Calculations on a sheet of MoVS4 (No. 12) (1-layer-thick film) with rev-vdW-DF2 yield a cleavage energy of 0.43 J/m2. Calculations on a sheet of MgMn2O8 (No. 164) (1-layer-thick film) with r2SCAN+D3(BJ) yield a cleavage energy of 0.32 J/m2. Calculations on a sheet of Ga2SeS (P-3m1) (2 layers) with rev-vdW-DF2 yield a cleavage energy of 0.25 J/m2. With PET-MAD-S 1.6+D3(BJ) (machine-learned potential), we obtain for a sheet of BSe (No. 164) (3L) a cleavage energy of 0.37 J/m2. Calculations on a sheet of Hf3Pt2Se10 (No. 12) (2L) with r2SCAN+D3(BJ) yield a cleavage energy of 0.36 J/m2. Calculations on a sheet of HfZrS3Se (No. 12) (3L) with r2SCAN+D3(BJ) yield a cleavage energy of 0.35 J/m2. Calculations on a sheet of InAlS3 (Cmc21) (1 layer) with PET-OMat-S+D3(BJ) (machine-learned potential) yield a cleavage energy of 0.30 J/m2. Calculations on a sheet of VTe2H (R3m) (3 layers) with rVV10 yield a cleavage energy of 0.47 J/m2.